DFT results

We ran r2SCAN+rVV10//rev-vdW-DF2 on the CH<sub>3</sub>C-covered Si-terminated C49-TiSi<sub>2</sub>(021) surface (cell axes a < c < b) (1.36 nm² cell) (remark: not checked against measurements; the surface itself rearranges) and found that its mean formation energy per adsorbate (8.8 per nm², against CH4(g) and H2(g)) is 2.45 eV and its mean formation energy per adsorbate (11.1 per nm², against CH4(g) and H2(g)) is 2.79 eV.

When the reaction Ti(N(CH3)2)2(NH2)Cl2* → Ti(N(CH3)2)2(NH)Cl2* + H* on N/Ti-terminated TiN(100) is calculated with RPBE//rev-vdW-DF2 (remark: this method puts whole depositions too far uphill), the reaction energy (each species adsorbed separately) is 0.53 eV.

We ran scalar-relativistic ωB97M-V on an isolated pair of neutral P and Pb atoms (lowest electronic state found, relative to the separate atoms) (remark: not checked against measurements; lacks spin-orbit coupling, which matters here) and found that its interaction energy (1 Å apart) is 146.4 eV, its interaction energy (1.1 Å apart) is 94.74 eV, its interaction energy (1.2 Å apart) is 62.12 eV, its interaction energy (1.3 Å apart) is 40.74 eV, its interaction energy (1.4 Å apart) is 26.32 eV and its interaction energy (1.5 Å apart) is 16.45 eV.

We ran PBEsol on rescaled r2SCAN geometries (VASP) on Cd solute atom at an B lattice site, coherent TB on (111), in BAs (space group F-43m) (a rotation twin, charge -1) (remark: not checked against measurements; uncertain by about 0.005 eV from the potential step across the fault) and found that its segregation energy (on the site nearest the fault plane, negative if bound, from the side of the polar fault on which the guest's energy is lower) is -0.151 eV.

We ran HSE06 on r2SCAN geometries on an In atom (neighbours O at 2.11, 2.15, 2.16 and 2.22 Å; nearest metal In at 3.02 Å; 3.68 Å from the defect) with the most spin in its sphere at an O vacancy holding one H (charge 0; as H on metal; the missing O was bonded to 3 In and 1 Zn; nearest metals In at 2.0 Å, In at 2.1 Å, Zn at 2.4 Å, Zn at 3.2 Å and Zn at 3.2 Å) in In-Ga-Zn oxide (amorphous, 2:1:3 metal atomic ratio) (remark: a learned potential made the glass; it may ionize in a larger cell; this form is never the stable one in HSE06) and found that its net s spin on the atom (in its PAW sphere) is 0.116 electrons, its net p spin on the atom (in its PAW sphere) is 0.048 electrons and its net d spin on the atom (in its PAW sphere) is 0.008 electrons.

When wurtzite GaN doped with 16.7% Lu on the cation sites ((0001) film at +1% biaxial strain, one quasi-random Ga40Lu8N48 cell) is calculated with DFT (PBEsol) (remark: not checked against measurements), the static permittivity perpendicular to c (at fixed strain) is 10.91 and the static permittivity along c (at fixed strain) is 12.75.

We ran r2SCAN+rVV10 on HfF<sub>4</sub> adsorbed on amorphous Si<sub>3</sub>N<sub>4</sub> with 4.3 NH<sub>2</sub> and 4.3 NH per nm² (coverage 0.86 per nm², intact) (remark: one small patch, and a learned potential made the glass; the surface is metastable, as it has a lower form) and found that its shortest bond from adsorbate Hf to surface N is 2.37 Å, its shortest hydrogen bond (N-H···F, from the surface's H to the acceptor) is 1.91 Å and its largest change in Hf-F bond length on adsorption is 0.092 Å.

When SiCl* + * → Cl* + Si* on Rh(111), with * a surface site is calculated with harmonic transition-state theory on rev-vdW-DF2 (remark: this method missed its lab check on barriers), the log10 of the forward rate constant in s⁻¹ (200 °C) is 4.8, the log10 of the forward rate constant in s⁻¹ (300 °C) is 6.1, the log10 of the forward rate constant in s⁻¹ (400 °C) is 7.1 and the log10 of the backward rate constant in s⁻¹ (300 °C, per site at unit coverages) is 7.0.

When Hf<sub>6</sub>CoBi<sub>2</sub> (space group P-62m) (r2SCAN structure) is calculated with PBEsol + Boltzmann transport with a constant mean free path (remark: not checked against measurements), the transverse orbital magnetoresistance Δρ/ρ (averaged over three axes, with field times mean free path at 100 T nm) is 0.75 %, the transverse orbital magnetoresistance Δρ/ρ (averaged over three axes, with field times mean free path at 1000 T nm) is 29 %, the longitudinal orbital magnetoresistance Δρ/ρ (averaged over three axes, with field times mean free path at 100 T nm) is 0.46 % and the longitudinal orbital magnetoresistance Δρ/ρ (averaged over three axes, with field times mean free path at 1000 T nm) is 20 %.

We ran r2SCAN meta-GGA on an O atom (bonded to 3 In and 1 Zn; 3.91 Å from the defect) at interstitial H (charge -1; as H on metal; nearest metals In at 1.8 Å, Ga at 2.0 Å, Ga at 2.6 Å, Zn at 2.8 Å and In at 3.4 Å) in In-Ga-Zn oxide (amorphous, 5:1:3 metal atomic ratio) (remark: such values missed their lab check; a learned potential made the glass; usually not the lowest form at this charge) and found that its quadrupole coupling C_Q of ¹⁷O is 2.77 MHz and its field-gradient asymmetry η is 0.17.

We ran r2SCAN+rVV10 on a bilayer heterostructure of H-WSTe atop MoSe<sub>2</sub> (stacking sequence AbA CaC, S-W-Te with S at the interface) (sites lettered from the bottom, anions in capitals, strained to a common lattice) (remark: not checked against measurements) and found that its valence band maximum relative to the vacuum above (at Γ) is -3.816 eV, its share of the valence band maximum on layer 1 from the bottom is 57 %, its share of the valence band maximum on layer 2 from the bottom is 43 %, its conduction band minimum relative to the vacuum above (at 0.56 of the way from Γ to K) is -3.060 eV, its share of the conduction band minimum on layer 1 from the bottom is 4 % and its share of the conduction band minimum on layer 2 from the bottom is 96 %.

When C migration by the interstitial mechanism in Ru (space group P63/mmc) (at the highest saddle for diffusion along [001], C next to 3 Ru) is calculated with r2SCAN meta-GGA (remark: rough, from a coarse k-mesh), the relaxation volume is 9.7 Å³.